DFT results

formula; space group; theory; calculated E_gap [eV]
Hf2ZrTiO8; I-42m; SCAN; 3.9
Al2PAs; P3m1; r2SCANh; 2.6